DFT results

* ordered Hf<sub>0.25</sub>Ti<sub>0.75</sub>TaSi (space group Amm2): MACE-MPA-0 (machine-learned potential) ΔH<sub>f</sub> -0.62 eV atom⁻¹